Simulation summary

With HSE06, we obtain for VPO5 (P4/nmm) (started as P4/n) (remark: doubtful: it relaxed to a cell whose proportions differ from the given one's by over 8%) a formation energy from the elements of -2.4 eV/atom. As measured, VPO5 (phase not stated) has a formation enthalpy of -1658.5 kJ/mol (298 K). With PET-OMAD-S (machine-learned potential), we obtain for In₄AlPBi₄ (Imm2) a formation energy from the elements of 0.0 eV/atom.